IrTeBr in P6_3mc / r²SCAN+D4 / density ρ: 8.61 g/cm³ / ΔE vs. competing phases: 34 meV per atom
barium nickel osmium oxide (Ba2NiOsO6) in P6_3mc / r²SCAN / formation energy per atom: -2.06 eV atom⁻¹
calcium palladium vanadium oxide (CaPd3V4O12) in Im-3 / r²SCAN / largest site-resolved magnetic moment: 0.88 μB / saturation magnetic polarisation J_s: 0.23 T / magnitude of the spin polarisation of the Fermi-level density of states: 100 % / energy of the lowest non-ferromagnetic order relative to the ferromagnetic state: 57 meV per magnetic atom
Li6CaPb2 intermetallic in P-3m1 / r²SCAN / shear modulus: 20.1 GPa / Young modulus: 48 GPa